DFT results

YTa2N4 in Cmcm; r²SCAN; absorption of a small sphere in water (400 to 700 nm): 8.0 μm²/μm³; absorption of a small sphere in water (700 to 1350 nm): 8.0 μm²/μm³
HfNbRu2 in P4/mmm; r²SCAN; absorption of a small sphere in water (400 to 700 nm): 8.6 μm²/μm³; absorption of a small sphere in water (700 to 1350 nm): 5.2 μm²/μm³
plutonium diboride in P6/mmm; r²SCAN; absorption of a small sphere in water (400 to 700 nm): 15 μm²/μm³; absorption of a small sphere in water (700 to 1350 nm): 4.7 μm²/μm³
ScMg2Al in Pmmm; r²SCAN; absorption of a small sphere in water (400 to 700 nm): 18 μm²/μm³; absorption of a small sphere in water (700 to 1350 nm): 4.9 μm²/μm³
CaZrSb in P4/nmm; r2SCAN+rVV10; absorption of a small sphere in water (400 to 700 nm): 12 μm²/μm³; absorption of a small sphere in water (700 to 1350 nm): 5.3 μm²/μm³
Mg2IrZn6 in P42/mnm; r²SCAN; absorption of a small sphere in water (400 to 700 nm): 14 μm²/μm³; absorption of a small sphere in water (700 to 1350 nm): 3.3 μm²/μm³
YCu3P2 in C2/m; r²SCAN; absorption of a small sphere in water (400 to 700 nm): 13 μm²/μm³; absorption of a small sphere in water (700 to 1350 nm): 4.1 μm²/μm³
CuZn2Ga in Pmmn; r²SCAN; absorption of a small sphere in water (400 to 700 nm): 6.5 μm²/μm³; absorption of a small sphere in water (700 to 1350 nm): 2.9 μm²/μm³